Simulation summary

- unsupported (001) nanosheet comprising 6 cationic layers of orthorhombic Pca21-HfO2, polar c axis, OH⁻ groups added to the positive face and H⁺ ions to the negative face, 1 of each per 26 Å² surface cell: r2SCAN+rVV10 (remark: not checked against measurements) effective coordination number in cation layer 1 (counted from the polarization's positive face) 5.5, effective coordination number in cation layer 2 (counted from the polarization's positive face) 6.8, effective coordination number in cation layer 3 (counted from the polarization's positive face) 6.8, effective coordination number in cation layer 4 (counted from the polarization's positive face) 6.8, effective coordination number in cation layer 5 (counted from the polarization's positive face) 6.7, effective coordination number in cation layer 6 (counted from the polarization's positive face) 5.8
- clean tungsten (110) surface, reaction WCl5 → WCl4* + Cl* at a full inhibitor layer of (dimethylamino)trimethylsilane (bound by SiMe3(NMe2) → SiC5H14N* + ½ H2; 2.0 per nm²), in-plane cell area 1.48 nm², pressure of the gas 10 Pa: transition-state theory on optB88-vdW//r2SCAN+rVV10 (remark: not checked against measurements; from a constrained structure, not a true saddle; other bonds change too; the inhibitors move aside, over an unknown barrier; with estimated vibrations) log10 of the reverse rate constant in s⁻¹ (400 °C) 10.1
- the gas-phase reaction CH3CH2CCH → CH3CHCCH + H: a collision-limit estimate on r2SCAN-D4//PBE0-D3(BJ) with Lindemann falloff (remark: not checked against measurements) log10 of an upper bound on the rate constant in s⁻¹ (300 °C, in 100 Pa of N2) -13.3
- free-standing wurtzite (P6_3mc) GaN(0001) slab with 6 cation layers, adsorbate-free: r2SCAN+rVV10 (remark: not checked against measurements; unsure, as the film's gap is nearly or fully closed in r2SCAN+rVV10; rough) energy of a triplet state above the singlet 0.9 eV
- N-decorated O vacancy near the interface of amorphous SiO2 on amorphous InGaZnO4, within non-crystalline InGaZnO4, 0.8 Å from interface no. 1: HSE06 (remark: one site in one model; this method missed its lab check) isotropic N-14 hyperfine coupling of the atom with the most spin (charge state 0) 31.8 MHz
- diamond cubic silicon (Fd-3m, no. 227), W at a substitutional site, ground-state structure at each charge state q: HSE06 isotropic principal value of the elastic dipole (positive if it expands the crystal) (charge 0) 4.0 eV
- gas-phase ion-pair formation e⁻ + FeCpMe(CO) → FeMe(CO)⁺ + Cp⁻ + e⁻: r2SCAN-D4//ωB97X-D3(BJ) (remark: not checked against measurements) thermochemical threshold energy at 0 K 9.24 eV
- amorphous mixed oxide of indium, gallium and zinc in the atomic proportions 1:1:2, O atom (bonded to 2 In and 1 Ga at 1.88 to 2.07 Å), defect-free, melt-quenched sample 3: LAK on r2SCAN geometries (remark: such values missed their lab check; a learned potential made the glass) quadrupole coupling C_Q of ¹⁷O 3.85 MHz
- otherwise H-covered Si(001)-2×1, with one P atom just under the site, reaction Cl* + H* → HCl(g) (recombinative desorption) at neighbouring atoms of two dimers in one row (Si-Cl and Si-H), 2.36 nm² cell: r2SCAN+rVV10 (remark: not checked against measurements) reaction energy (to the separated products) 2.18 eV, reaction energy (to the adsorbed products, before desorption) 2.01 eV, desorption energy of the gaseous product 0.17 eV
- a shorted capacitor of wurtzite AlN (0001) between Al(111) electrodes, 10 cation planes thick, fcc Al strained to fit the film, abrupt single-domain model, at the interface that the polarization points toward: r2SCAN+rVV10 (remark: not checked against measurements; an electrode reconstructed) distance from the film's outermost cations to the electrode's first plane 2.59 Å, buckling of the electrode's first plane 0.16 Å, Bader charge of the nearer half of the electrode -3.35 e/nm², mean Bader charge of the film's outermost N -2.41 e, greatest height of the film's N beyond its outermost cations -0.59 Å
- bare C54-TiSi2(001), C atom (bonded to 3 H and C) of intact adsorbed EtOH, coverage 0.64 per nm²: r2SCAN+rVV10 (remark: the thin slab distorts; the surface is metastable, as it has a lower form) bond length C-H 1.09 Å, bond length C-C 1.51 Å, height above the adsorbate-free surface's top heavy atom 3.8 Å
- W-site S at the commensurate tetragonal WSi2(110)/TiN(111) heterointerface, Ti-terminated on the TiN side, 1 solute per 0.71 nm², 4:9 surface unit cell match, twist angle 0.2°, TiN strain 1.2% and 0.4%: r²SCAN (remark: this method missed its lab check; an idealized interface, with no sites tried inside the TiN; the conductor would break within itself first) Rice-Wang change in the work of separation per solute atom (negative if embrittling) (solute on the TiN fracture surface) -4.34 eV, change in the work of separation per area (solute on the TiN fracture surface) -0.98 J/m²
- originally bare (10-10) face of wurtzite-type ZnO after uptake of 1.5 HF molecules per square nanometer, removal of one surface atom as ZnF2(g), 1.34 nm² supercell: RPBE//r2SCAN+rVV10 (remark: not checked against measurements; an upper bound) removal energy (at the easiest site found, with any ligands taken from the surface) 2.26 eV
- GaMe3 adsorbed on Si0.5Ge0.5(100)-(2×1), with one H on each dimer atom, coverage 0.82 per nm², reacted: split into GaC2H6 (on Ge) and CH3 (on Si), 1 Ga-C bond opened: RPBE-D3//r2SCAN+rVV10 (remark: not checked against measurements; one random arrangement of the alloy; other products may be lower) reactive adsorption energy from the gas (negative if exothermic) -0.77 eV
- Mo growth on Mo(321) by thermal ALD, half-cycle A: MoO2Br2, half-cycle B: CH3OH, doses: 10 Pa for 2 s then 100 Pa for 10 s, with 5 s purges: a mean-field microkinetic model on rev-vdW-DF2 (worse than guessing on published processes) (remark: this model missed its lab check; every site acts as a step edge in the model; saturation is unsure, as dense layers rebuild the surface; no growth of Mo, with solid MoO2 favoured; that may be false, as this functional puts deposition too far uphill) net Mo growth per cycle (100 °C) 0.00 atoms/nm², net Mo growth per cycle (300 °C) 0.00 atoms/nm², net Mo growth per cycle (400 °C) 0.00 atoms/nm²
- gas-phase reaction Si(CH3)3(OCH3) + SiH(OSiH3)3 → Si(CH3)3(Si(OSiH3)3) + CH3OH, second reactant: a molecular model of a hydride; surface modeled: silica: transition-state theory with Eckart tunneling on ωB97M-V//ωB97X-D3(BJ) (remark: not checked against measurements) log10 of the reaction probability per collision (100 °C, high-pressure limit) -44.2, log10 of the reaction probability per collision (200 °C, high-pressure limit) -36.2, log10 of the reaction probability per collision (300 °C, high-pressure limit) -31.0, log10 of the reaction probability per collision (400 °C, high-pressure limit) -27.3